DFT results

orthorhombic LiNiF$_4$ [Cmmm, #65]
functional: r²SCAN
volumetric mass density: 3.93 g cm⁻³
E$_{hull}$ (compound itself excluded from the hull): 7 meV per atom
cohesive energy per atom: 4.01 eV per atom

rhombohedral Ca$_2$MnZnSb$_2$F$_2$ [R3m, #160]
functional: r²SCAN
volumetric mass density: 4.65 g cm⁻³
E$_{hull}$ (compound itself excluded from the hull): 106 meV per atom
cohesive energy per atom: 3.83 eV per atom

triclinic S$_3$O$_8$ [P1, #1]
functional: r²SCAN+rVV10
volumetric mass density: 2.47 g cm⁻³
E$_{hull}$ (compound itself excluded from the hull): 33 meV per atom
cohesive energy per atom: 4.02 eV per atom

rhombohedral MgIn$_2$Se$_4$ [R$\bar{3}$m, #166]
functional: rev-vdW-DF2
volumetric mass density: 4.89 g cm⁻³
E$_{hull}$ (compound itself excluded from the hull): -11 meV per atom

rhombohedral Mg$_3$MoO$_6$ [R3, #146]
functional: BEEF-vdW
volumetric mass density: 4.03 g cm⁻³

WO2Cl2·H2O [Pmn21]
functional: r²SCAN+rVV10
volumetric mass density: 4.24 g cm⁻³
E$_{hull}$ (compound itself excluded from the hull): 8 meV per atom
cohesive energy per atom: 4.56 eV per atom

trigonal Ta$_3$TeSe$_5$ [P3m1, #156]
functional: r²SCAN+rVV10
volumetric mass density: 8.58 g cm⁻³
E$_{hull}$ (compound itself excluded from the hull): 39 meV per atom
cohesive energy per atom: 5.37 eV per atom
Fermi-level density of states: 0.59 per eV per atom

orthorhombic TaH [Cccm, #66]
functional: r²SCAN
volumetric mass density: 14.81 g cm⁻³
E$_{hull}$ (compound itself excluded from the hull): -10 meV per atom
cohesive energy per atom: 5.36 eV per atom
Fermi-level density of states: 0.21 per eV per atom
expt.: TaH (phase not stated): density 15.1 g/cm³ (given as specific gravity)

trigonal LaThTaO$_6$ [P321, #150]
functional: r²SCAN
volumetric mass density: 8.06 g cm⁻³
cohesive energy per atom: 7.54 eV per atom

tetragonal Na$_3$MgIn$_4$ [P4/mmm, #123]
functional: r²SCAN
volumetric mass density: 4.54 g cm⁻³
E$_{hull}$ (compound itself excluded from the hull): 59 meV per atom
cohesive energy per atom: 1.99 eV per atom
Fermi-level density of states: 0.42 per eV per atom

monoclinic K$_5$InB$_6$O$_{12}$ [C2, #5]
functional: r²SCAN
volumetric mass density: 2.70 g cm⁻³
E$_{hull}$ (compound itself excluded from the hull): 49 meV per atom
cohesive energy per atom: 5.60 eV per atom

cubic Zr$_6$BiSb [Pm$\bar{3}$, #200]
functional: r²SCAN
volumetric mass density: 8.09 g cm⁻³
E$_{hull}$ (compound itself excluded from the hull): 81 meV per atom
cohesive energy per atom: 5.24 eV per atom
Fermi-level density of states: 1.35 per eV per atom

monoclinic La$_4$Y$_2$B$_2$N$_7$ [C2/m, #12]
functional: r²SCAN+rVV10
volumetric mass density: 6.40 g cm⁻³
E$_{hull}$ (compound itself excluded from the hull): 93 meV per atom
cohesive energy per atom: 6.40 eV per atom
Fermi-level density of states: 0.08 per eV per atom

cubic Na$_3$HSe [Pm$\bar{3}$m, #221]
functional: r²SCAN+rVV10
volumetric mass density: 2.76 g cm⁻³
E$_{hull}$ (compound itself excluded from the hull): 15 meV per atom
cohesive energy per atom: 2.54 eV per atom

monoclinic LiInSn$_2$Se$_4$ [C2/m, #12]
functional: r²SCAN+rVV10
volumetric mass density: 5.70 g cm⁻³
E$_{hull}$ (compound itself excluded from the hull): 66 meV per atom
cohesive energy per atom: 3.44 eV per atom

HoAl3 [Pm-3m]
functional: r²SCAN
volumetric mass density: 5.44 g cm⁻³
E$_{hull}$ (compound itself excluded from the hull): 13 meV per atom
Fermi-level density of states: 0.29 per eV per atom
expt.: density 5.324 g/cm³ (cubic, X-ray density)